At the r2SCAN level, PdPt3B2 (Pm) shows a bulk modulus of 222 GPa. According to HSE06, triclinic C₈H₁₁N₅ (P-1, no. 2) has a theoretical least direct gap of 4.36 eV and a theoretical band gap with spin-orbit coupling of 4.34 eV.